Computed values

hexagonal RhGa₂Al₆ (#189)
functional: r²SCAN
electron occupation of the 4d subshell per rhodium atom: 8.5
mean energy of the filled rhodium 4d states measured from the Fermi level: -3.60 eV
electron occupation of the 4s subshell per gallium atom: 1.0
mean energy of the filled gallium 4s states measured from the Fermi level: -6.62 eV
electron occupation of the 4p subshell per gallium atom: 2.4
mean energy of the filled gallium 4p states measured from the Fermi level: -3.66 eV

LaPdSn (Pnma)
functional: r²SCAN
electron occupation of the 5s subshell per tin atom: 1.3
mean energy of the filled tin 5s states measured from the Fermi level: -7.38 eV
electron occupation of the 5p subshell per tin atom: 2.8
mean energy of the filled tin 5p states measured from the Fermi level: -2.13 eV